At the ωB97M-V//r2SCAN+rVV10 level, the reaction Ru(tmm)(CO)3 → Ru(tmm)(CO)2* + CO (Ru(tmm)(CO)3 = tricarbonyl(trimethylenemethane)ruthenium) at a full inhibitor layer of butanoic acid (bound by nPrCOOH + OH* → C4H7O2* + H2O; 3.4 per nm²), less one molecule per cell, on amorphous SiO2 with 4.1 OH per nm² (1.45 nm² cell) (remark: not checked against measurements; an unconfirmed saddle; one patch of a glass that a learned potential made; the slab has a lower form) shows a transition-state energy (relative to the separated reactants) of 0.87 eV, an activation barrier (from the adsorbed state) of 1.53 eV and a shift of the transition-state energy by the inhibitor (inhibited less uninhibited surface, each at its best site) of 0.03 eV.
At the optB88-vdW//r2SCAN+rVV10 level, the reaction RuO4 → RuO3* + O* on bare Ru(0001) (1.01 nm² cell) (remark: r2SCAN+rVV10 missed its lab check on barriers; a higher saddle may lie on the way; other bonds change too; the path was followed in a higher electronic state) shows a transition-state energy (relative to the separated reactants) of -4.56 eV and a largest barrier from a minimum on the path itself of 0.00 eV.
At the rev-vdW-DF2//r2SCAN+rVV10 level, the reaction [C5H4N]* + Mo(CO)6 → [C5H4N]Mo(CO)5* + CO at a full inhibitor layer of pyridine (bound by pyridine → C5H4N* + ½ H2; 4.7 per nm²), less one molecule per cell, on bare W(110) (1.48 nm² cell) (remark: not checked against measurements; from a constrained structure, not a true saddle; other bonds change too; the top may be a constrained point on the way into the layer) shows a transition-state energy (relative to the separated reactants) of 0.95 eV.
According to HSE06-D3(BJ)//r2SCAN+rVV10, the reaction WF6 → WF5* + F* at a full inhibitor layer of acetic acid (bound by AcOH + OH* → C2H3O2* + H2O; 5.4 per nm²), less one molecule per cell, on amorphous Al2O3 with 7.2 OH per nm² (1.11 nm² cell) (remark: not checked against measurements; a higher saddle may lie on the way; a surface atom is drawn up, over an unknown barrier; one patch of a glass that a learned potential made; the reference layer relaxed to a lower form; the slab has a lower form; the top may be a constrained point on the way into the layer) has a transition-state energy (relative to the separated reactants) of 2.14 eV and a shift of the transition-state energy by the inhibitor (inhibited less uninhibited surface, each at its best site) of 3.64 eV.